Simulation summary

crystal; system; theory; remark; Bader effective charge of tungsten in the ground state [e]; Bader charge of W with the core hole (hole charge included) [e]; range of initial-state W 4f7/2 core-level shifts among like atoms (max − min) [eV]
W(110)-(2×1) with 0.5 ML of O in threefold hollow sites; "surface W atom (bonded to O and 10 W, and to C of the adsorbate; 1.1 Å below the adsorbate-free surface's top heavy atom; one of 2 alike) beside the adsorbed product of the step AlMe3 → AlMe2* + Me*, coverage = 0.88/nm2"; r²SCAN on r²SCAN+rVV10 geometries; the product may have lower forms; 0.59; 0.02; 0.06